Calculated properties

| Formula | Case | Theory | Mean distance to the nearest neighbour [Å] | Distance between the film's outermost nuclei [Å] | Shortest distance between two atoms [Å] |
|---|---|---|---|---|---|
| cubic lithium iodide | (110) surface, 8.5 Å film | GGA-PBE | 2.753 | 6.784 | 2.725 |